First-principles data

crystal  system  theory  remark  solution energy (taking up rutile GeO2 and giving off monoclinic HfO2) [eV per Ge]  magnitude of the change on doping in the vacuum-level step [eV]
a free-standing (010) film of 6 cation layers cut from polar orthorhombic (Pca21) Hf0.5Zr0.5O2  polar axis c, Hf and Zr in alternate planes, 2×1 cell, bare, doped with 1 Ge for Hf per 53 Å² cell, dopants in the middle layers  LDA on r2SCAN+rVV10 geometries  not checked against measurements  0.440  0.23